According to LDA, Sb2SiO5 [Cmc21] has a theoretical band gap of 2.47 eV. At the PET-OMat-S (machine-learned potential) level, ordered W0.5Mo0.5Si2 [P2] (remark: without LO-TO splitting) shows a maximum zone-center phonon frequency (no LO-TO splitting) of 429 cm-1. According to PET-MAD-S 1.6 (machine-learned potential), ordered Ta0.5Nb0.5N [P-3m1] (ordered P-3m1 structure with 12% unlike-atom pairs) has an energy difference ΔE with respect to the P-3m1 arrangement having 25% dissimilar-atom pairs of 2.304 meV atom⁻¹. According to PBE+D3(BJ), Sn7ZnO8 (tin zinc oxide) [Pmm2] (-1.5% isotropic strain within the (001) plane) has an electron effective mass m* of 0.37 mₑ. At the PBEsol level, the Pt-Cd-Pb compound Pt3Cd3Pb2 [Pmm2] shows a V/N of 20.3 Å^3/atom. According to revTPSS, Hf2CO [R-3m] (remark: doubtful: it includes the strain energy of another functional's geometry) has an enthalpy of formation of -1.90 eV/atom. At the PBEsol level, In2GaSb2Bi [Imm2] (uniaxially strained by -4.5% along [001], zero transverse strain) shows a uniaxial stress σ (positive in tension) of -2.815 GPa. According to r²SCAN, ordered Ga0.75Al0.25N [R-3m] has a polycrystalline shear modulus in the Voigt-Reuss-Hill approximation of 174.4 GPa, a Young's modulus (Voigt–Reuss–Hill average) of 425.4 GPa, a C11 of 542.5 GPa, a C12 of 132.9 GPa and a C13 of 81.92 GPa.